First-principles data

SnAu4Sb3 (No. 44) by r2SCAN -> N(EF) with SOC 0.37 per eV per atom
Bi2CuLa (No. 129) by r2SCAN+rVV10 -> N(EF) with SOC 0.33 per eV per atom